## Ca2 Pt4 Sc1 Si3 in C222, neutral missing Si atom (8-fold site), 30-atom cell
DFT (r2SCAN) results
DOS within ~0.4 eV of EF: 0.534 states/eV per atom

## Sn8Ge7Si in P3m1, neutral Si-on-Ge antisite (site 6 of 7), 48-atom cell
r²SCAN+SOC results
remark: doubtful
DOS within ~0.4 eV of EF: 0.125 states/eV per atom

## A15 V3Pt, Hf at the vanadium position, 1 in 24
DFT-PBEsol results
DOS within ~0.4 eV of EF: 1.198 states/eV per atom

## Co5 Ge2 Ru1 Si1 in Amm2
hybrid DFT (HSE06) results
remark: doubtful: it relaxed to a cell whose proportions differ from the given one's by over 8%
DOS within ~0.4 eV of EF: 0.195 states/eV per atom
spin polarization ratio near the Fermi energy: -2.59 %
largest single-site spin moment (m_max): 1.848 Bohr magnetons
energy relative to the composition-weighted average of Ru6Ge2Si and Co6Ge2Si in their P-62m forms: -137.3 meV atom⁻¹

## As2 Bi1 La4 Te1 in P2/m, neutral missing Bi atom, 32-atom cell
AM05 results
DOS within ~0.4 eV of EF: 0.481 states/eV per atom

## Ba2 Nb5 O9 in P4/mmm, Hf at the Nb position (4-fold site), 20% Hf
hybrid DFT (HSE06) results
DOS within ~0.4 eV of EF: 0.149 states/eV per atom

## YPt5As in P4/mmm, neutral Pt-on-As antisite, 28-atom cell
rev-vdW-DF2 results
DOS within ~0.4 eV of EF: 0.422 states/eV per atom

## Al5 Co1 in P-3m1, Ge at the Al position (site 2 of 3), 1 in 20
TM results
DOS within ~0.4 eV of EF: 0.495 states/eV per atom
spin polarization ratio near the Fermi energy: -16.41 %
total spin moment ms of the cell: 2.063 Bohr magnetons
largest single-site spin moment (m_max): 0.624 Bohr magnetons

## Mg2ScZrAu2Ag2 in P-4m2
hybrid DFT (HSE06) results
DOS within ~0.4 eV of EF: 0.426 states/eV per atom

## Rh1 Zn7 in Fm-3m, neutral missing Zn atom (next to 2 Rh and 10 Zn), 32-atom cell
vdW-DF-cx results
DOS within ~0.4 eV of EF: 0.355 states/eV per atom

## Sn2 Ti5 in C2/m, Nb at the Ti position (site 1 of 3), 1 in 20
hybrid DFT (HSE06) results
DOS within ~0.4 eV of EF: 0.680 states/eV per atom

## Zr6RhSn in Pm-3
r²SCAN+SOC results
DOS within ~0.4 eV of EF: 1.086 states/eV per atom

## Ga3 La4 Sn1 in Pmm2, neutral missing Sn atom, 32-atom cell
DFT-PBEsol results
DOS within ~0.4 eV of EF: 1.113 states/eV per atom

## Zr4Ni7Ge6 in Im-3m, neutral Zr-on-Ni antisite (4-fold site), 34-atom cell
DFT-PBEsol results
DOS within ~0.4 eV of EF: 0.732 states/eV per atom

## N1 Sn1 Ti2 in P63/mmc
DFT-PBEsol results
DOS within ~0.4 eV of EF: 0.644 states/eV per atom

## Pd2AgSn in Fm-3m, Ni substituting for Pd, 12.5% Ni
DFT (r2SCAN) results
DOS within ~0.4 eV of EF: 0.405 states/eV per atom